First-principles data

## Hf4NO (space group P-1), neutral V_Hf (next to 1 N and 2 O), 36-atom supercell, elemental reference states
DFT-r2SCAN results
ΔE_f: 3.31 eV

## Heusler TaRu2Al
DFT-r2SCAN results
cell volume per atom: 14.5 Å3/atom

## WMo2Si6 (space group Fmmm), (001)-oriented surface, 6.8 Å thick film
DFT-r2SCAN results
specific surface energy: 2.27 J m⁻²

## CoC4N2H8O4 (space group C2/m), neutral H_i, 38-atom supercell, elemental reference states
SCAN+rVV10 results
remark: doubtful: it includes the strain energy of another functional's geometry
ΔE_f: 1.12 eV

## Ca2CdAsBi (space group Cmc21), (010)-oriented surface, 8.1 Å thick film
DFT-HSE06 results
specific surface energy: 0.70 J m⁻²

## Sr2HgP2 (space group Cmc21), neutral V_Sr (9-fold site), 30-atom supercell, elemental reference states
PBEsol+D3 results
remark: doubtful: it includes the strain energy of another functional's geometry
ΔE_f: 5.15 eV

## MgRh2Zn2 (space group P4/mbm)
DFT-r2SCAN results
cell parameter a: 6.896 Å
lattice parameter c: 3.058 Å
calculated density: 8.243 g/cm3
mean nearest-neighbour (NN) spacing: 2.544 Å
separation of the closest pair of atoms: 2.503 Å

## VTi3C3N (space group R3m), (11-20) surface, 7.5 Å film
DFT-HSE06 results
vacuum work function: 3.82 eV